Al2O3 (space group R-3), (11-20) slab, 9.6 Å film; RPBE; IP 7.17 eV
alpha-quartz SiO2 (space group P3221), (0001) surface, 10.9 Å film; HSE06@PBE; IP 9.75 eV [measured: SiO2 (amorphous): ionisation energy 9.4 eV]